First-principles data

Within rigid-ion Morse (force field), Zn6SnO8 (space group Fm-3m) is found to have a B0 of 144 GPa.